Ru (P6<sub>3</sub>/mmc), (0001) cleavage through a layer of substitutional Al on Ru sites, 1 Al per 2 primitive in-plane unit cells (planar density 7.9 × 10¹⁴ cm⁻²), electrically neutral cell, fracture plane between layers initially 2.13 Å apart; r2SCAN (remark: not checked against measurements; r2SCAN probably overstates the clean faces' magnetism); W<sub>sep</sub>(with Al) − W<sub>sep</sub>(pure) per Al atom for rigid cleavage -0.89 eV; maximum traction under rigid separation 33.7 GPa; relative change in cohesive strength (peak traction) vs. the pure crystal -14.9 %